{"compound": "LuTiN2", "space_group": "R-3m", "method": "PET-MAD-S 1.6 (machine-learned potential)", "incompressibility [GPa]": 213}
{"compound": "ScIrAg6", "space_group": "Fm-3m", "method": "PET-MAD-S 1.6 (machine-learned potential)", "incompressibility [GPa]": 122}
{"compound": "TiTa2Mo5", "space_group": "I4/mmm", "method": "PBEsol", "incompressibility [GPa]": 239}
{"compound": "CaSrGe", "space_group": "F-43m", "method": "PBEsol", "incompressibility [GPa]": 33}
{"compound": "Zr2FeRh", "space_group": "P4/mmm", "method": "MACE-MPA-0 (machine-learned potential)", "incompressibility [GPa]": 141}
{"compound": "Ba2FeInO6", "space_group": "Fm-3m", "method": "HSE06", "remark": "not the ground state", "incompressibility [GPa]": 144}
{"compound": "BeZn4S3Te2", "space_group": "R3m", "method": "PBEsol", "incompressibility [GPa]": 65}
{"compound": "CrCu8", "space_group": "I4/mmm", "method": "MACE-MPA-0 (machine-learned potential)", "incompressibility [GPa]": 127}
{"compound": "YSc3GaN5", "space_group": "R3m", "method": "PET-OMat-S (machine-learned potential)", "incompressibility [GPa]": 181}
{"compound": "Ge5Se6", "space_group": "C2/m", "method": "MACE-MPA-0 (machine-learned potential)", "incompressibility [GPa]": 28}
{"compound": "Li2ZnGeS4", "space_group": "I-42m", "method": "PET-MAD-S 1.6 (machine-learned potential)", "incompressibility [GPa]": 48}
{"compound": "CaIrCuZn", "space_group": "R3m", "method": "MACE-MPA-0 (machine-learned potential)", "incompressibility [GPa]": 63}
{"compound": "InAl5As4P2", "space_group": "P3m1", "method": "PET-OMAD-S (machine-learned potential)", "incompressibility [GPa]": 70}
{"compound": "BeSiP2", "space_group": "Pna21", "method": "SevenNet-0 (machine-learned potential)", "incompressibility [GPa]": 88}
{"compound": "La2CN2O2", "space_group": "P-3m1", "method": "SevenNet-0 (machine-learned potential)", "incompressibility [GPa]": 101}
{"compound": "TaAu", "space_group": "Pmmn", "method": "PET-OMAD-S (machine-learned potential)", "incompressibility [GPa]": 201}
{"compound": "PtIrAl2", "space_group": "I-4m2", "method": "PBEsol", "incompressibility [GPa]": 216}
{"compound": "Hf4Au4In3Ga", "space_group": "P-43m", "method": "HSE12", "incompressibility [GPa]": 128}
{"compound": "calcium silicofluoride (CaSiF6)", "space_group": "Fm-3m", "method": "LDA", "incompressibility [GPa]": 80}
{"compound": "Zr6AgGa", "space_group": "Pm-3", "method": "PBEsol", "incompressibility [GPa]": 112}
{"compound": "titanium orthosilicate (TiSiO4)", "space_group": "Pnc2", "method": "PET-MAD-S 1.6+D3(BJ) (machine-learned potential)", "incompressibility [GPa]": 271}
{"compound": "SrCa2LaNi", "space_group": "P4/mmm", "method": "SevenNet-l3i5 (machine-learned potential)", "incompressibility [GPa]": 30}
{"compound": "MgAu2Al", "space_group": "P4/mmm", "method": "PBEsol", "incompressibility [GPa]": 116}
{"compound": "Al8P5Sb3", "space_group": "Pm", "method": "PET-OMAD-S (machine-learned potential)", "incompressibility [GPa]": 68}
{"compound": "BaRhGeSi2", "space_group": "I4mm", "method": "PET-OMat-S (machine-learned potential)", "incompressibility [GPa]": 79}
{"compound": "Sr2BaPbS4", "space_group": "P2/m", "method": "PBEsol", "incompressibility [GPa]": 53}
{"compound": "alpha-VIr", "space_group": "Cmmm", "method": "r²SCAN", "incompressibility [GPa]": 296}
{"compound": "ZrTi2Os3", "space_group": "P-3m1", "method": "PBEsol", "incompressibility [GPa]": 250}
{"compound": "RbLi2H3", "space_group": "Immm", "method": "PET-MAD-S 1.6 (machine-learned potential)", "incompressibility [GPa]": 24}
{"compound": "IrRhZnAl", "space_group": "F-43m", "method": "LDA", "incompressibility [GPa]": 234}
{"compound": "Ta2Pd", "space_group": "P4/nmm", "method": "EAM (force field)", "incompressibility [GPa]": 176}
{"compound": "Hf4O", "space_group": "Pm-3m", "method": "MACE-MPA-0 (machine-learned potential)", "incompressibility [GPa]": 142}